{"compound": "CsVMoF6", "space_group": "Imma, No. 74", "method": "r2SCAN+U shifted to the HSE06 gap", "index of refraction for a-polarized light (589 nm)": 1.58, "refractive index at 589 nm for light polarized along b": 1.55, "refractive index nc at 589 nm": 1.58}
{"compound": "TaNb2Ru", "space_group": "P4/mmm", "method": "r²SCAN", "unscreened Drude plasma frequency ħω_p [eV]": 5.59, "lowest of the three principal unscreened plasma energies [eV]": 4.80, "lowest plasmon excitation energy [eV]": 14.45, "plasmonic FOM (−Re ε/Im ε) at 633 nm": 0.10, "opaque-surface solar absorptance α_sol [%]": 35, "visible transmittance T_vis at a film thickness of 10 nm [%]": 17}
{"compound": "C10H16O", "space_group": "P2_1, No. 4", "method": "r2SCAN+rVV10", "formation enthalpy [eV atom⁻¹]": -0.19}
{"compound": "C16H30N4O2S2", "space_group": "P-1, No. 2", "method": "r2SCAN+rVV10 shifted to the HSE06 gap", "long-wavelength refractive index": 1.71, "high-frequency dielectric constant": 2.92, "n(589 nm)": 1.75, "optical birefringence (λ → ∞)": 0.207, "589 nm birefringence": 0.251, "Abbe coefficient": 25}
{"compound": "Sc3BO6", "space_group": "Cmc2_1, No. 36", "method": "r2SCAN shifted to the HSE06 gap", "photon energy at which the direct absorption coefficient reaches 1 μm⁻¹ [eV]": 5.88, "theoretical offset of the absorption onset above the band gap [eV]": 0.26, "photon energy at which the direct absorption coefficient reaches 10 μm⁻¹ [eV]": 6.28, "α_direct at λ = 589 nm [per μm]": 0.00, "ideal solar conversion efficiency of a 0.5 micron thick PV cell without phonon-assisted absorption [%]": 0.0}
{"compound": "AuSiTe", "space_group": "C2/m, No. 12", "method": "r2SCAN+rVV10", "worst-axis resistivity scaling figure of merit ρ0 × λ [×10⁻¹⁶ Ω m²]": 93.1}
{"compound": "NbW2Cr", "space_group": "F-43m, No. 216", "method": "r²SCAN", "volume per atom [Å3/atom]": 15.3}
{"compound": "ZrTiIr", "space_group": "Pnma, No. 62", "method": "r²SCAN", "mean Bader charge on zirconium atoms [e]": 1.55, "mean Bader charge on titanium atoms [e]": 1.34, "mean Bader charge on iridium atoms [e]": -2.89}